DFT results

the reaction 2/3 ScSi(s) + SiH2Cl2(g) → 2/3 ScCl3(s) + 5/3 Si(s) + H2(g) was studied in rev-vdW-DF2 (remark: not checked against measurements), where its electronic reaction energy ΔEr equals -1.97 eV, its reaction Gibbs energy at 200 °C with all gaseous species at partial pressures of 1 bar equals -1.72 eV, its reaction Gibbs energy at 300 °C with all gaseous species at partial pressures of 1 bar equals -1.66 eV and its reaction Gibbs energy at 400 °C with all gaseous species at partial pressures of 1 bar equals -1.61 eV.